1. Ba2NpO5 (C2/c): r2SCAN shifted to the HSE06 gap optical absorption edge at 1 μm⁻¹ (direct transitions only) 5.11 eV, theoretical absorption edge offset above Eg 1.05 eV, optical absorption edge at 10 μm⁻¹ (direct transitions only) 5.32 eV, linear absorption coefficient (direct transitions, 589 nm) 0.00 per μm, η_max of an ideal 0.5 μm thick solar cell (direct transitions only) 0.0 %
2. orthorhombic NiPdPt2O6 (Cmmm, No. 65): hybrid DFT (HSE06) theoretical VBM–CBM gap 2.1 eV
3. Pt3CuB (C2/m): DFT (r2SCAN) ρλ product along the least favorable axis 14.7 ×10⁻¹⁶ Ω m²
4. triclinic C15H30O4 (P1, No. 1): r2SCAN+rVV10 electron effective mass along a direction 9° from [101] 1.1 m_e, electron effective mass at 10° from the normal to the ac plane 1.4 m_e, electron effective mass along a direction 8° from [10−1] 1.6 m_e
5. hexagonal ScZr2B6 (P6/mmm, No. 191): DFT (r2SCAN) volume 10 Å³/atom
6. rhombohedral KBSe2 (R-3c, No. 167): r2SCAN+rVV10 Bader partial charge averaged over K sites 0.82 e, Bader partial charge averaged over B sites 1.02 e, Bader partial charge averaged over Se sites -0.92 e
7. monoclinic BaAmO3 (C2/c, No. 15): DFT (r2SCAN) volume 17 Å³/atom
8. Cu2HgSiTe2Se2 (C2): r2SCAN+rVV10 single-crystal elastic constant C11 94.9 GPa, single-crystal elastic constant C12 52.3 GPa, single-crystal elastic constant C13 40.8 GPa, single-crystal elastic constant C22 84.5 GPa, single-crystal elastic constant C23 52.7 GPa, single-crystal elastic constant C33 91.8 GPa